Relaxed structures from a DFT study of N on Te's site at the Te core of the 30° Shockley partial in CdTe (F-43m)

They can include metastable forms and reference structures, such as a clean host or a free molecule. Learned potentials proposed many of the starting structures, and made any amorphous part.

The defect in the dipole's cell (Cd288NTe287, charge -1), relaxed in r2SCAN:
576
Lattice="24.8616 -22.7179 1.0841 23.4425 22.7179 -1.3517 0 0 18.5481" pbc="T T T"
Cd 33.165 11.925 -0.679
Te 30.517 10.899 -0.556
Cd 17.083 11.751 -0.554
Te 17.129 14.618 -0.552
Te 27.886 7.09 -0.457
Cd 22.478 7.996 -0.45
Cd 30.54 8.076 -0.531
Te 22.477 10.842 -0.489
Cd 25.153 11.806 -0.489
Te 25.176 14.642 -0.463
Cd 19.824 15.557 -0.476
Cd 27.852 15.636 -0.509
Cd 27.951 4.259 -0.36
Te 19.898 18.41 -0.392
Te 27.903 18.457 -0.43
Cd 22.603 19.38 -0.382
Te 30.877 -0.51 -0.132
Cd 17.361 0.368 -0.082
Cd 25.503 0.464 -0.141
Cd 33.487 0.518 -0.134
Te 20.349 -4.252 0.123
Cd 31.103 -3.353 0.107
Cd 23.008 -3.316 0.057
Te 36.625 -4.21 0.203
Te 17.761 -8.033 0.344
Cd 36.602 -7.101 0.322
Cd 15.012 -3.238 0.329
Cd 12.393 -7.059 0.605
Cd 39.338 -3.384 0.607
Te 9.703 -7.98 0.694
Te 12.371 -4.265 0.682
Cd 7.145 -3.232 0.827
Te 47.649 -0.493 0.817
Te 7.282 -0.415 0.798
Te 39.599 -0.502 0.914
Cd 44.998 0.46 0.902
Cd 4.635 0.441 1.054
Te 4.892 3.295 1.336
Cd 7.626 4.209 1.265
Cd 39.96 4.381 1.323
Te 7.659 7.077 1.442
Te 39.93 7.184 1.409
Cd 10.369 7.96 1.545
Cd 37.241 0.766 1.572
Te 13.096 3.182 1.603
Te 37.254 3.522 1.64
Cd 34.531 8.157 1.624
Te 34.517 10.966 1.632
Cd 13.069 11.777 1.639
Te 15.756 7.031 1.734
Cd 15.75 4.161 1.78
Te 31.899 7.122 1.784
Cd 18.433 7.969 1.819
Te 18.442 10.83 1.772
Te 26.502 10.863 1.829
Cd 21.123 11.774 1.827
Cd 29.17 11.842 1.771
Te 21.157 14.623 1.847
Te 29.178 14.666 1.803
Te 21.253 3.294 1.934
Cd 31.933 4.302 1.868
Te 23.854 7.073 1.875
Cd 26.521 8.03 1.861
Cd 23.843 15.585 1.858
Te 23.901 18.424 1.941
Cd 26.595 19.398 1.896
Cd 13.561 0.321 1.991
Te 29.309 3.293 1.965
Cd 23.917 4.233 1.968
Te 18.828 -0.486 2.228
Te 26.868 -0.495 2.187
Te 34.875 -0.499 2.197
Cd 21.471 0.462 2.16
Cd 29.516 0.466 2.171
Cd 24.434 -18.462 2.428
Te 24.379 -4.262 2.381
Te 32.499 -4.268 2.441
Cd 18.988 -3.307 2.445
Cd 27.048 -3.331 2.373
Te 21.736 -19.426 2.509
Te 24.485 -15.62 2.525
Cd 27.185 -14.692 2.484
Te 27.186 -11.839 2.522
Cd 29.869 -10.896 2.547
Te 21.782 -8.031 2.542
Te 29.855 -8.042 2.498
Cd 24.456 -7.098 2.484
Cd 35.19 -3.372 2.486
Cd 19.181 -14.616 2.623
Te 35.248 -11.879 2.622
Cd 21.827 -10.86 2.568
Cd 32.543 -7.135 2.551
Te 16.349 -4.278 2.615
Te 19.146 -11.799 2.667
Te 37.95 -8.058 2.654
Cd 16.405 -7.087 2.666
Cd 13.764 -10.838 2.846
Cd 40.649 -7.159 2.847
Te 13.737 -8.03 2.906
Te 40.708 -4.287 2.923
Cd 43.429 -3.366 3.01
Cd 11.099 -3.277 3.039
Cd 8.404 -7.052 3.052
Te 8.416 -4.238 3.141
Te 43.622 -0.515 3.212
Cd 8.545 0.527 3.168
Cd 41.009 0.512 3.234
Te 11.162 -0.474 3.318
Te 3.294 -0.481 3.387
Cd 0.649 0.469 3.44
Te 8.934 3.334 3.65
Te 41.195 3.319 3.623
Cd 38.588 8.128 3.741
Cd 11.695 4.157 3.858
Te 11.696 7.035 3.895
Te 35.895 7.232 3.937
Cd 35.855 4.436 3.971
Cd 14.387 7.942 4.048
Te 14.406 10.824 3.974
Cd 33.174 11.893 3.973
Te 17.198 3.278 4.143
Cd 30.538 8.068 4.107
Te 22.478 10.848 4.15
Te 30.517 10.89 4.085
Cd 17.088 11.759 4.087
Cd 25.155 11.808 4.15
Te 17.126 14.624 4.088
Cd 27.858 15.621 4.132
Te 33.287 3.327 4.195
Cd 19.864 4.217 4.243
Te 19.812 7.066 4.152
Te 27.884 7.085 4.18
Cd 22.487 8.004 4.19
Te 25.176 14.644 4.175
Cd 19.82 15.557 4.167
Te 19.885 18.409 4.249
Te 27.902 18.449 4.213
Te 25.297 3.293 4.298
Cd 27.949 4.255 4.276
Cd 22.588 19.373 4.267
Te 14.88 -0.499 4.493
Te 22.851 -0.485 4.49
Te 30.877 -0.508 4.505
Cd 25.502 0.463 4.491
Cd 33.488 0.52 4.504
Cd 17.503 0.464 4.57
Cd 28.43 -18.46 4.72
Te 28.423 -4.269 4.703
Cd 23.012 -3.316 4.694
Cd 31.101 -3.35 4.743
Te 25.723 -19.411 4.755
Cd 20.446 -18.44 4.834
Te 28.498 -15.611 4.818
Cd 23.169 -14.659 4.848
Cd 31.205 -14.701 4.849
Cd 25.845 -10.89 4.839
Te 25.812 -8.046 4.805
Cd 28.49 -7.117 4.812
Te 20.355 -4.26 4.763
Te 36.629 -4.211 4.84
Te 20.48 -15.61 4.93
Te 23.16 -11.822 4.883
Te 31.22 -11.837 4.865
Cd 33.918 -10.932 4.941
Te 33.92 -8.054 4.877
Cd 20.424 -7.085 4.863
Cd 15.009 -3.275 4.94
Cd 17.799 -10.853 4.993
Te 17.759 -8.038 4.981
Cd 36.603 -7.102 4.958
Te 15.115 -11.779 5.154
Cd 39.342 -3.383 5.244
Cd 12.408 -7.077 5.251
Te 9.724 -8.013 5.37
Te 12.381 -4.275 5.352
Cd 7.138 -3.256 5.484
Te 47.606 -0.5 5.492
Te 39.614 -0.502 5.552
Te 7.291 -0.428 5.589
Cd 44.962 0.463 5.554
Cd 4.644 0.486 5.714
Cd 12.453 0.302 5.818
Te 4.881 3.325 5.964
Cd 7.614 4.22 5.996
Cd 39.963 4.378 5.959
Te 39.933 7.181 6.043
Te 7.664 7.084 6.095
Cd 37.25 0.761 6.203
Te 13.017 3.165 6.184
Cd 10.382 7.945 6.237
Te 37.256 3.518 6.272
Cd 34.531 8.157 6.27
Te 34.52 10.966 6.292
Cd 13.065 11.784 6.281
Cd 15.725 4.063 6.439
Te 15.733 6.966 6.375
Te 31.898 7.124 6.425
Te 18.433 10.81 6.411
Cd 29.171 11.839 6.411
Te 29.176 14.662 6.445
Cd 31.932 4.303 6.506
Te 23.859 7.075 6.513
Cd 18.4 7.944 6.461
Cd 26.526 8.03 6.499
Te 26.503 10.863 6.466
Cd 21.114 11.763 6.467
Te 21.154 14.615 6.485
Cd 23.84 15.58 6.499
Cd 26.598 19.394 6.549
Te 21.263 3.295 6.579
Te 29.308 3.294 6.604
Cd 23.925 4.237 6.608
Te 23.902 18.42 6.58
Te 26.865 -0.493 6.823
Te 34.88 -0.499 6.832
Cd 21.5 0.463 6.804
Cd 29.513 0.467 6.808
Te 18.862 -0.479 6.887
Te 24.379 -4.263 7.019
Cd 27.047 -3.328 7.01
Te 21.721 -19.424 7.15
Cd 24.413 -18.454 7.077
Cd 27.174 -14.671 7.141
Te 29.858 -8.052 7.134
Cd 24.456 -7.101 7.122
Te 32.5 -4.269 7.075
Cd 35.19 -3.373 7.122
Cd 18.977 -3.307 7.069
Te 24.48 -15.614 7.166
Te 27.184 -11.824 7.163
Cd 21.829 -10.861 7.206
Cd 29.878 -10.91 7.184
Te 21.781 -8.032 7.18
Cd 32.543 -7.136 7.183
Cd 19.185 -14.621 7.259
Te 35.249 -11.888 7.273
Te 19.148 -11.802 7.302
Te 37.949 -8.054 7.294
Cd 16.409 -7.073 7.301
Te 16.342 -4.269 7.257
Cd 13.764 -10.834 7.487
Cd 40.648 -7.157 7.49
Te 13.743 -8.027 7.559
Te 40.708 -4.287 7.564
Cd 8.402 -7.055 7.71
Cd 43.429 -3.366 7.658
Cd 11.07 -3.226 7.682
Te 8.405 -4.244 7.803
Te 43.623 -0.516 7.876
Cd 41.011 0.512 7.883
Te 3.294 -0.485 8.023
Cd 8.616 0.414 7.999
Cd 0.65 0.469 8.092
Te 11.222 -0.493 8.158
Te 8.915 3.275 8.334
Te 41.194 3.319 8.264
Cd 38.592 8.124 8.375
Cd 11.681 4.017 8.528
Cd 35.858 4.427 8.605
Te 11.705 6.942 8.552
Te 35.901 7.222 8.573
Te 14.402 10.813 8.607
Cd 33.167 11.922 8.623
Cd 14.37 7.931 8.672
Cd 30.54 8.076 8.748
Te 30.517 10.899 8.729
Cd 17.085 11.754 8.723
Te 17.129 14.621 8.725
Te 17.182 3.226 8.794
Te 33.288 3.324 8.831
Te 19.806 7.053 8.784
Te 27.887 7.092 8.821
Cd 22.48 7.998 8.825
Te 22.477 10.843 8.787
Cd 25.154 11.806 8.787
Te 25.177 14.641 8.812
Cd 19.825 15.558 8.806
Cd 27.855 15.631 8.772
Te 25.302 3.296 8.938
Cd 19.833 4.199 8.873
Cd 27.952 4.261 8.915
Te 19.899 18.411 8.888
Te 27.903 18.451 8.86
Cd 22.604 19.38 8.913
Te 14.834 -0.555 8.975
Te 22.86 -0.483 9.14
Te 30.877 -0.51 9.14
Cd 25.51 0.466 9.134
Cd 33.488 0.518 9.137
Cd 17.418 0.369 9.222
Te 28.424 -4.271 9.338
Cd 23.01 -3.316 9.33
Te 25.72 -19.411 9.39
Cd 28.427 -18.46 9.376
Te 25.811 -8.047 9.444
Cd 28.49 -7.119 9.443
Te 20.352 -4.254 9.396
Cd 31.102 -3.353 9.379
Cd 20.446 -18.44 9.483
Te 28.496 -15.612 9.461
Cd 23.169 -14.66 9.495
Cd 31.207 -14.715 9.512
Te 23.159 -11.823 9.522
Te 31.22 -11.848 9.508
Cd 25.846 -10.891 9.489
Te 33.916 -8.049 9.514
Cd 20.426 -7.079 9.5
Te 36.625 -4.212 9.478
Te 20.48 -15.611 9.571
Cd 17.802 -10.853 9.628
Cd 33.911 -10.922 9.577
Te 17.763 -8.037 9.614
Cd 36.601 -7.103 9.599
Cd 15.019 -3.245 9.623
Te 15.121 -11.784 9.789
Cd 12.398 -7.058 9.898
Cd 39.338 -3.387 9.883
Te 9.711 -7.984 10.043
Te 12.379 -4.267 9.992
Cd 7.146 -3.246 10.16
Te 39.602 -0.505 10.189
Te 47.651 -0.496 10.166
Cd 45.001 0.458 10.207
Te 7.276 -0.435 10.396
Cd 4.624 0.44 10.373
Te 4.873 3.294 10.598
Cd 39.961 4.379 10.599
Cd 7.612 4.15 10.7
Te 7.664 7.035 10.742
Te 39.931 7.181 10.681
Cd 37.241 0.761 10.844
Cd 10.365 7.947 10.843
Te 13.082 3.179 10.904
Te 37.255 3.517 10.912
Cd 34.534 8.148 10.902
Te 34.526 10.956 10.92
Cd 13.065 11.771 10.918
Te 15.753 7.025 11.008
Te 18.444 10.829 11.048
Cd 15.745 4.151 11.064
Cd 31.935 4.301 11.143
Te 31.9 7.121 11.061
Cd 18.429 7.968 11.096
Cd 26.524 8.041 11.137
Te 26.508 10.875 11.105
Cd 21.126 11.777 11.105
Cd 29.174 11.865 11.051
Te 21.167 14.626 11.123
Te 29.184 14.689 11.087
Cd 23.855 15.591 11.14
Cd 13.48 0.302 11.244
Te 21.258 3.299 11.209
Te 29.31 3.293 11.24
Cd 23.921 4.241 11.243
Te 23.858 7.081 11.151
Te 23.928 18.428 11.219
Cd 26.622 19.426 11.209
Cd 21.495 0.469 11.446
Cd 29.518 0.467 11.445
Te 18.86 -0.489 11.529
Te 26.87 -0.494 11.464
Te 34.874 -0.501 11.469
Cd 27.048 -3.33 11.646
Cd 24.432 -18.461 11.729
Te 24.38 -4.262 11.655
Te 32.497 -4.271 11.714
Cd 19 -3.311 11.722
Te 21.735 -19.425 11.791
Te 24.483 -15.62 11.808
Cd 27.185 -14.695 11.802
Te 27.185 -11.842 11.806
Cd 21.827 -10.86 11.844
Cd 29.871 -10.903 11.817
Te 21.783 -8.031 11.815
Te 29.854 -8.048 11.769
Cd 24.456 -7.098 11.759
Cd 32.541 -7.138 11.825
Cd 35.187 -3.374 11.76
Cd 19.182 -14.618 11.897
Te 35.245 -11.891 11.9
Te 19.147 -11.8 11.94
Te 37.948 -8.064 11.931
Cd 16.416 -7.096 11.943
Te 16.366 -4.29 11.897
Cd 13.769 -10.844 12.123
Cd 40.646 -7.163 12.126
Te 13.749 -8.038 12.188
Te 40.707 -4.291 12.2
Cd 43.429 -3.37 12.291
Cd 11.074 -3.233 12.329
Cd 8.388 -6.962 12.375
Te 8.38 -4.15 12.525
Te 43.612 -0.519 12.502
Cd 41.003 0.513 12.513
Te 11.041 -0.436 12.604
Te 3.4 -0.47 12.759
Cd 0.747 0.458 12.767
Te 41.194 3.319 12.901
Te 8.895 3.18 13.028
Cd 38.591 8.123 13.014
Cd 8.276 0.264 13.085
Cd 11.626 4.093 13.17
Cd 35.858 4.427 13.245
Te 11.684 6.989 13.178
Te 35.901 7.222 13.211
Te 14.402 10.808 13.249
Cd 33.172 11.906 13.247
Cd 14.369 7.92 13.321
Te 17.195 3.274 13.421
Te 19.815 7.068 13.426
Cd 30.54 8.075 13.381
Te 22.493 10.861 13.424
Te 30.518 10.898 13.36
Cd 17.083 11.751 13.362
Cd 25.169 11.841 13.424
Te 17.128 14.617 13.362
Te 25.217 14.678 13.449
Cd 19.823 15.553 13.441
Cd 27.893 15.722 13.406
Te 33.288 3.323 13.469
Cd 19.861 4.217 13.516
Te 27.886 7.091 13.455
Cd 22.489 8.016 13.465
Te 19.895 18.405 13.523
Cd 22.603 19.366 13.542
Te 25.3 3.296 13.572
Cd 27.95 4.26 13.55
Te 14.848 -0.517 13.732
Te 22.86 -0.484 13.778
Te 30.876 -0.509 13.779
Cd 17.467 0.455 13.837
Cd 25.509 0.466 13.771
Cd 33.487 0.517 13.777
Te 25.75 -19.415 14.036
Te 20.364 -4.262 14.042
Te 28.423 -4.269 13.976
Cd 31.1 -3.351 14.016
Cd 23.019 -3.315 13.97
Cd 28.484 -18.529 14.059
Cd 20.446 -18.44 14.116
Te 28.511 -15.659 14.109
Cd 23.166 -14.659 14.131
Cd 31.2 -14.703 14.127
Te 31.217 -11.839 14.137
Cd 25.843 -10.889 14.12
Te 25.81 -8.046 14.08
Cd 20.431 -7.086 14.139
Cd 28.488 -7.117 14.08
Te 36.625 -4.213 14.113
Te 20.477 -15.61 14.207
Te 23.157 -11.822 14.159
Cd 33.916 -10.936 14.217
Te 33.918 -8.058 14.151
Cd 36.6 -7.105 14.232
Cd 15.001 -3.286 14.207
Cd 17.804 -10.857 14.269
Te 17.768 -8.042 14.26
Te 15.122 -11.785 14.429
Cd 12.41 -7.068 14.522
Cd 39.338 -3.386 14.518
Te 9.726 -8.001 14.647
Te 12.377 -4.272 14.622
Te 4.577 -4.174 14.84
Cd 7.157 -2.68 14.757
N 7.213 -0.496 14.841
Te 39.602 -0.504 14.825
Te 47.617 -0.508 14.766
Cd 44.977 0.464 14.828
Cd 5.198 0.29 14.983
Cd 12.426 0.268 15.056
Te 4.983 3.204 15.243
Cd 39.961 4.379 15.235
Cd 7.656 4.272 15.332
Te 39.931 7.18 15.32
Te 7.672 7.118 15.376
Cd 37.242 0.762 15.482
Te 13.016 3.136 15.468
Cd 10.395 7.948 15.516
Cd 34.533 8.151 15.539
Te 37.255 3.517 15.55
Te 15.731 6.965 15.647
Te 34.526 10.959 15.554
Cd 13.068 11.785 15.554
Cd 15.706 4.064 15.709
Te 31.899 7.122 15.696
Cd 18.398 7.943 15.733
Te 18.436 10.81 15.683
Te 26.507 10.873 15.739
Cd 21.117 11.767 15.739
Cd 29.172 11.861 15.68
Te 29.177 14.684 15.712
Cd 31.933 4.302 15.779
Te 23.86 7.078 15.786
Cd 26.526 8.039 15.771
Te 21.165 14.619 15.757
Cd 23.853 15.59 15.765
Cd 26.625 19.433 15.785
Te 21.262 3.296 15.85
Te 29.308 3.294 15.876
Cd 23.924 4.239 15.881
Te 23.931 18.428 15.851
Te 26.869 -0.494 16.101
Te 34.875 -0.501 16.107
Cd 21.481 0.463 16.078
Cd 29.516 0.467 16.083
Te 18.841 -0.48 16.155
Te 24.382 -4.262 16.296
Te 32.498 -4.269 16.349
Cd 18.979 -3.306 16.342
Cd 27.05 -3.329 16.286
Te 21.733 -19.423 16.425
Cd 24.433 -18.463 16.354
Te 24.483 -15.62 16.44
Cd 27.184 -14.688 16.417
Te 27.184 -11.837 16.437
Cd 29.869 -10.901 16.449
Te 29.854 -8.045 16.404
Cd 24.457 -7.098 16.397
Cd 35.189 -3.374 16.395
Cd 19.182 -14.619 16.536
Te 35.254 -11.886 16.546
Cd 21.828 -10.86 16.482
Te 21.783 -8.031 16.458
Cd 32.541 -7.135 16.455
Te 16.344 -4.269 16.526
Te 19.148 -11.802 16.581
Te 37.95 -8.054 16.567
Cd 16.412 -7.072 16.575
Cd 8.405 0.047 16.576
Cd 13.769 -10.836 16.758
Te 13.749 -8.03 16.825
Cd 40.649 -7.158 16.761
Te 40.707 -4.287 16.836
Cd 8.373 -6.958 16.933
Cd 43.429 -3.368 16.924
Cd 11.048 -3.205 16.939
Te 8.352 -4.146 16.967
Te 43.611 -0.518 17.134
Te 3.403 -0.456 17.195
Cd 41.002 0.513 17.151
Te 11.029 -0.45 17.33
Cd 0.745 0.46 17.314
Te 41.194 3.319 17.538
Te 8.902 3.1 17.571
Cd 38.591 8.127 17.651
Cd 11.6 3.971 17.777
Te 11.702 6.914 17.824
Te 35.9 7.224 17.847
Cd 35.856 4.429 17.881
Cd 14.359 7.919 17.945
Te 14.401 10.805 17.88
Te 17.177 3.227 18.059
Te 33.287 3.324 18.105
Cd 19.831 4.194 18.145
Te 19.805 7.049 18.056
Te 14.766 -0.554 18.207
Te 25.3 3.295 18.21
Te 22.852 -0.484 18.41
Cd 28.486 -18.53 18.607
Te 28.425 -4.27 18.614
Te 25.753 -19.418 18.658
Te 28.507 -15.659 18.72
Te 25.812 -8.045 18.717
Cd 28.491 -7.118 18.719
Cd 20.446 -18.441 18.751
Te 20.478 -15.611 18.845
Cd 23.167 -14.66 18.762
Cd 31.186 -14.679 18.77
Te 23.16 -11.823 18.796
Te 31.213 -11.82 18.777
Cd 25.845 -10.889 18.755
Cd 33.912 -10.916 18.846
Te 33.917 -8.043 18.786
Cd 20.425 -7.077 18.776
Cd 17.801 -10.849 18.904
Te 15.119 -11.781 19.065
